crystal & symmetry & system & functional & result \\
\hline
orthorhombic MnSbO$_4$ & No. 60 & - & r2SCAN+U & 3d orbital population per Mn atom (occupied states) 4.9; DOS-weighted average of E − E$_{VBM}$ over occupied Mn 3d states -3.71 eV; 5s orbital population per Sb atom (occupied states) 0.7; DOS-weighted average of E − E$_{VBM}$ over occupied Sb 5s states -9.12 eV; 5p orbital population per Sb atom (occupied states) 1.0; DOS-weighted average of E − E$_{VBM}$ over occupied Sb 5p states -5.83 eV \\
tetragonal U$_2$Mn$_3$Si$_5$ & No. 128 & - & DFT (r2SCAN) & avg. Bader vol. (U) 19.9 Å^3; avg. Bader vol. (Mn) 11.9 Å^3; avg. Bader vol. (Si) 15.8 Å^3 \\
rhombohedral K$_2$EuNb$_6$F$_{18}$ & No. 148 & - & DFT (r2SCAN) & energy above hull (E$_{hull}$) 3 meV per atom; energy of cohesion 5.29 eV per atom; crystallographic density D$_x$ 4.63 g cm⁻³ \\
FrCl4 & P1 & - & r2SCAN+rVV10 & effective mass of electrons in the [110] direction 0.14 m0 \\
triclinic Au$_2$SnF$_8$ & No. 2 & - & r2SCAN+SOC & hole-band spin splitting 0.00 meV; valence-band spin-splitting coefficient α 0.00 eV Å; spin splitting of the conduction band 0.00 meV; SOC-induced spin-splitting parameter α (conduction band) 0.00 eV Å \\
tetragonal Sr$_2$OTe & No. 129 & - & r2SCAN+rVV10 shifted to the HSE06 gap & photon energy hν at the 1 per micron onset of direct absorption 3.22 eV; calculated offset of the absorption onset above the band gap 0.42 eV; photon energy hν at the 10 per micron onset of direct absorption 3.94 eV; direct optical absorption coefficient α at λ = 589 nm 0.00 per μm; ideal solar conversion efficiency of a 0.5 micron thick PV cell without phonon-assisted absorption 2.4 % \\
monoclinic CsEu(CO$_3$)$_2$ & No. 15 & Eu-151 Mossbauer data & DFT (r2SCAN) & Eu Mössbauer shift δ (w.r.t. EuF$_3$) -0.8 mm/s \\
trigonal BaRuTaO$_6$ & No. 149 & - & DFT (r2SCAN) & C$_{11}$ 203 GPa; C$_{12}$ 105 GPa; C$_{13}$ 59.1 GPa; C$_{33}$ 106 GPa; C$_{44}$ 33.1 GPa; C$_{15}$ 16.1 GPa \\